{"formula": "Mo", "sg": "Im-3m", "case": "free-standing 2.23 nm thick (110) film, 10 atomic layers", "xc": "RPBE on rescaled r2SCAN geometries", "remark": "this method missed its lab check on elements' work functions", "work function [eV]": 4.39}
{"formula": "gas-phase dissociation BCl(NEtMe) → BCl + NEtMe", "xc": "r2SCAN-D4//ωB97X-D3(BJ)", "remark": "not checked against measurements", "bond dissociation energy at 0 K [eV]": 3.83}
{"formula": "one Na atom on free-standing monolayer 1T-SnS2 with two S vacancies, one in each face and as close as they can be", "case": "where it lands", "xc": "r2SCAN+rVV10", "remark": "this method missed its lab check", "distance from the sheet's mid-plane [Å]": 3.02}
{"formula": "gaseous SnF4⁻", "case": "doublet, anion of: tin tetrafluoride", "xc": "ωB97X-D3(BJ)", "shortest Sn-F distance (center to ligand) [Å]": 1.952, "longest Sn-F distance (center to ligand) [Å]": 2.018, "smallest F-Sn-F angle [degrees]": 95, "largest F-Sn-F angle [degrees]": 163}
{"formula": "diamond cubic Si", "sg": "No. 227", "case": "C–Ga complex (C_{i}–Ga_{Si}), charge 0, spin 1/2, about C2v symmetry, nucleus: Si with 4 Si at 2.34 to 2.36 Å, 5.25 Å from the atom with the most spin, mean of 4 alike", "xc": "DD-PBE0 on HSE06 geometries", "net spin on the atom (in its Voronoi cell) [electrons]": 0.013}
{"formula": "lone Ga atom on a substrate-free pristine 1T-SnS2 single layer", "xc": "RPBE on r2SCAN+rVV10 geometries", "remark": "not checked against measurements; a trap on the path costs more to leave", "barrier to pass through the sheet from where it lands [eV]": 2.96}
{"formula": "wurtzite GaN", "case": "O–B complex (ON–BGa), charge +1, atom: B with 3 N at 1.53 to 1.54 Å, part of the defect", "xc": "r²SCAN", "Bader charge of B (ground state) [e]": 2.20}
{"formula": "gas-phase dissociation MoO(NMe2)2 → MoO(NMe2) + NMe2", "xc": "ωB97M-V//ωB97X-D3(BJ)", "remark": "not checked against measurements", "bond dissociation energy at 0 K [eV]": 3.29}
{"formula": "amorphous multicomponent oxide with In, Ga and Zn cations in a mole ratio of 4:2:3", "case": "Zn atom (neighbours O at 1.95, 1.96, 2.04 and 2.17 Å; nearest metal Zn at 2.84 Å; 1.99 Å from the defect) at an O vacancy (charge +2; the missing O was bonded to 1 In, 1 Ga and 1 Zn; nearest metals Zn at 2.0 Å, Ga at 2.5 Å, In at 2.5 Å, Zn at 3.2 Å and Ga at 3.6 Å)", "xc": "LAK on r2SCAN geometries", "remark": "such values missed their lab check; a learned potential made the glass", "quadrupole coupling C_Q of ⁶⁷Zn [MHz]": 33.9, "field-gradient asymmetry η": 0.52}
{"formula": "the second transition state in the aqueous oxidation of the In-Sb bond of InCl2(H2O)-SbH2 (a cluster model of InSb) by H2O2", "case": "3 further explicit waters, etchant at 1 mol/L, multistep oxidation; at this point: 2 H transfers", "xc": "B3LYP-D4/C-PCM", "In-Sb distance (bond to the leaving group) [Å]": 2.834, "magnitude of the imaginary frequency [cm-1]": 926}
{"formula": "reaction Al(CH3CH(CH2)CH3)2(hfac)* → Al(CH3CH(CH2)CH3)2* + hfac* on Al-terminated θ-CuAl2(001)", "case": "hfac: hexafluoroacetylacetonate", "xc": "optB88-vdW//rev-vdW-DF2", "remark": "this method puts whole depositions too far uphill; the surface itself rearranges", "reaction energy (each species adsorbed separately) [eV]": 0.13}
{"formula": "gaseous Ni(CO)3(thf)", "case": "name: tricarbonyl(tetrahydrofuran)nickel", "xc": "binary-encounter-Bethe (BEB) theory on Hartree-Fock orbitals with an ωB97M-V threshold", "remark": "not checked against measurements; its ionization threshold is unsure; Hartree-Fock's electronic state may differ from DFT's", "electron-impact ionization rate coefficient (Maxwellian electrons, kT = 2 eV) [m³/s]": 3.9e-16, "electron-impact ionization rate coefficient (Maxwellian electrons, kT = 3 eV) [m³/s]": 2.8e-15, "electron-impact ionization rate coefficient (Maxwellian electrons, kT = 5 eV) [m³/s]": 1.9e-14, "electron-impact ionization rate coefficient (Maxwellian electrons, kT = 10 eV) [m³/s]": 1.1e-13}
{"formula": "decomposition of chemisorbed or physisorbed OSiO to surface-bound SiO and O on Ni/Si-terminated NiSi(111)", "xc": "r2SCAN+rVV10//rev-vdW-DF2", "remark": "the same calculation in rev-vdW-DF2 missed its lab check; the barrier may be too low, as DFT didn't follow the whole path", "activation barrier from the adsorbed reactant [eV]": 0.49}
{"formula": "gaseous NbMe2⁻", "case": "quintet, anion of: dimethylniobium", "xc": "ωB97M-V//ωB97X-D3(BJ)", "remark": "the singlet is spin-contaminated, so the true gap may differ much; a ground state's spin is unsure", "electronic energy of the singlet relative to the quintet [eV]": 0.35}
{"formula": "dication [Au(OH)(H2O)3]²⁺ in water", "case": "sq. planar, 2S + 1 = 1", "xc": "B3LYP-D4/C-PCM with 12 explicit outer waters", "mean bond length from Au to hydroxide [Å]": 1.968, "mean bond length from Au to water [Å]": 2.024, "mean number of hydrogen bonds donated to the outer waters": 7, "mean number of hydrogen bonds accepted from the outer waters": 2}
{"formula": "bare TiN(100)", "case": "ordered monolayer of the phosphonic acid C18H39O3P (R-PO(OH)2 → RPO3* + H2, R = octadecyl), 3.2 molecules per nm², 2 per cell", "xc": "r2SCAN+rVV10 on rev-vdW-DF2 geometries", "remark": "this kind of calculation missed its lab check; such changes were mostly too negative", "change in work function on coating [eV]": 0.91}
{"formula": "substrate-free ZrO2 film 6 cation layers thick, cut parallel to the (-111) plane of the monoclinic P21/c crystal", "case": "bare, doped with 1 Al for Zr and 1 interstitial H per 44 Å² cell, dopants in the middle layers", "xc": "r2SCAN+rVV10", "remark": "not checked against measurements; the k-mesh can miss a band edge", "ionisation energy (face with the higher vacuum level) [eV]": 6.85, "ionisation energy (face with the lower vacuum level) [eV]": 6.63, "electron affinity (face with the higher vacuum level) [eV]": 3.01, "electron affinity (face with the lower vacuum level) [eV]": 2.79, "theoretical band gap (counting any surface states) [eV]": 3.8}
{"formula": "monoclinic HfO2", "sg": "P21/c", "case": "Mg on Hf's site next to N on O's site, charge +2, at a 3-fold site of O, C1 symmetry, local vibrational mode: the highest of 2, mainly a stretch of O-N", "xc": "HSE06 at r2SCAN's lattice", "remark": "its lab check passed, but had no case like this", "harmonic wavenumber [cm-1]": 1264}
{"formula": "2H-MoTe2", "sg": "No. 194", "case": "P interstitial defect (P_{i})", "xc": "r2SCAN+rVV10 with HSE06 band edges", "remark": "a lower state may be missing; a charge may not be stable", "transition level above valence band (+1/-1) [eV]": 1.07, "transition level below conduction band (+1/-1) [eV]": 0.11}
{"formula": "clean NiAl(110) surface", "case": "N atom (bonded to H and 2 C, and to Al of the surface) of intact adsorbed HNEtMe, areal coverage of 1.08 per square nanometer", "xc": "r2SCAN+rVV10", "bond length N-H [Å]": 1.02, "bond length N-C [Å]": 1.48, "bond length N-Al (to the surface) [Å]": 2.11, "height above the adsorbate-free surface's top heavy atom [Å]": 2.3}
{"formula": "Al", "sg": "Fm-3m", "case": "cleavage on the (110) plane, cut between atomic planes 1.41 Å apart", "xc": "RPBE on rescaled r2SCAN geometries", "remark": "not checked against measurements", "relaxed work of separation (both faces together, in the 1×1 cell) [J/m²]": 1.855, "rigid work of separation (both faces together, unrelaxed) [J/m²]": 1.893, "peak traction (in rigid separation, estimated at r2SCAN's peak opening) [GPa]": 11.1}
{"formula": "bare W(110)", "case": "reaction Ru(EtCp)2 → C14H17Ru* + H* (by C-H scission; Ru(EtCp)2 = bis(ethylcyclopentadienyl)ruthenium) at a full inhibitor layer of ethanol (bound by EtOH → C2H5O* + ½ H2; 6.7 per nm²), 1.48 nm² cell, gas at 10 Pa", "xc": "transition-state theory on rev-vdW-DF2//r2SCAN+rVV10", "remark": "not checked against measurements; an unconfirmed saddle; assumes that the H is carried off; with estimated vibrations", "log10 of the net rate per site in s⁻¹, ignoring competing reactions (150 °C)": -19.5, "log10 of the net rate per site in s⁻¹, ignoring competing reactions (250 °C)": -16.1, "log10 of the net rate per site in s⁻¹, ignoring competing reactions (350 °C)": -13.8}
{"formula": "gas-phase dissociative ionization e⁻ + Ru(MeCp)(dmpd) → Ru(dmpd) + MeCp⁺ + 2 e⁻", "case": "dmpd: 2,4-dimethylpentadienyl", "xc": "ωB97M-V//ωB97X-D3(BJ)", "remark": "not checked against measurements; a ground state's spin is unsure", "thermochemical threshold energy at 0 K [eV]": 13.34}
{"formula": "anatase TiO2", "sg": "No. 141", "case": "Mn atom occupying a Ti lattice site (MnTi)", "xc": "HSE", "distance from the Mn atom to its nearest neighbour, O (charge +3) [Å]": 1.81, "displacement of the Mn atom from the lattice site (charge +3) [Å]": 0.08, "distance from the Mn atom to its nearest neighbour, O (charge +2) [Å]": 1.82, "displacement of the Mn atom from the lattice site (charge +2) [Å]": 0.09, "distance from the Mn atom to its nearest neighbour, O (charge +1) [Å]": 1.84, "displacement of the Mn atom from the lattice site (charge +1) [Å]": 0.08}
{"formula": "gaseous Fe(CO)3(PH3)", "case": "name: tricarbonyl(phosphine)iron", "xc": "ωB97M-V//ωB97X-D3(BJ)", "remark": "a ground state's spin is unsure", "electronic energy of the singlet relative to the triplet [eV]": 0.54}
{"formula": "the reaction CNH2* → CNH* + H* on Al/Ir-terminated IrAl(110)", "xc": "RPBE//rev-vdW-DF2", "remark": "not checked against measurements", "reaction energy (each species adsorbed separately) [eV]": -0.17}
{"formula": "wurtzite AlN", "case": "(0001) film at 0% biaxial strain", "xc": "GGA-PBEsol", "remark": "the same calculation in r2SCAN+rVV10 missed its lab check", "optical permittivity perpendicular to c": 4.54, "optical permittivity along c": 4.77}
{"formula": "the aqueous cleavage of the Si-O bond of SiF3-OSi(NH2)3 (a cluster model of silicon oxynitride) by HF with H3O⁺", "case": "3 further explicit waters, etchant at 1 mol/L, its parts already together, associative path", "xc": "ωB97M-V/C-PCM//B3LYP-D4", "remark": "this method missed its lab check; the change with temperature is unreliable", "log10 of the Eyring rate per bond in s⁻¹ (80 °C, 1 mol/L of preassociated etchant)": 6.2}
{"formula": "tetragonal HfO2 in P42/nmc with Ca at 3.12% of the cation sites, compensating O vacancies at 1.56% and non-compensating O vacancies at 1.56% of the O sites", "case": "stress-free, Hf31CaO62 SQS supercell, one configuration", "xc": "DFT-LDA", "remark": "the same calculation in r2SCAN+rVV10 missed its lab check; the tetragonal cell is distorted, and is tetragonal only on average", "energy relative to the polar Pca21 phase [meV per formula unit]": 42.3}
{"formula": "α-quartz SiO2", "case": "H–Ga complex (H_{i}–Ga_{Si}), charge -1, spin 1/2, about C1 symmetry, nucleus: H with 1 O at 0.98 Å, part of the defect, 2.51 Å from the atom with the most spin", "xc": "HSE", "remark": "this charge is never the stable one", "principal ¹H hyperfine value (smallest in size) [MHz]": -0.82, "principal ¹H hyperfine value (middle in size) [MHz]": -2.72, "principal ¹H hyperfine value (largest in size) [MHz]": 3.65}
{"formula": "B3-type ZnO:Sc with cation-site occupancies of 4.17% Sc and 2.08% compensating vacancies", "case": "stress-free, Zn45Sc2O48 SQS supercell, one configuration", "xc": "HSE06 on r2SCAN+rVV10 geometries", "remark": "not checked against measurements", "energy relative to the wurtzite phase [meV per formula unit]": 24.2}
{"formula": "amorphous indium gallium oxide with an atomic In:Ga ratio of 3:1", "case": "Ga atom (bonded to 4 O; 2.20 Å from the defect) at an O vacancy holding two H (charge +2; as one H on metal and a hydroxyl; the missing O was bonded to 1 In and 2 Ga; nearest metals Ga at 1.7 Å, Ga at 2.2 Å, In at 2.4 Å, In at 3.2 Å and Ga at 3.4 Å)", "xc": "r²SCAN", "remark": "such values missed their lab check; a learned potential made the glass; includes a lasting rearrangement of the glass", "quadrupole coupling C_Q of ⁷¹Ga [MHz]": 36.6, "field-gradient asymmetry η": 0.26}